crystal; symmetry; case; functional; remark; unit-cell parameter a [Å]; length of lattice vector b [Å]; lattice parameter c [Å]; ⟨dNN⟩ (dopant site, 7-fold coordination) [Å]; relative variation of the volume per atom [%]
monoclinic CaMnF5; C2/c; Cd(Ca), 1/4 substitution; r²SCAN; not the ground state; 8.980; 6.385; 7.829; 2.308; -0.543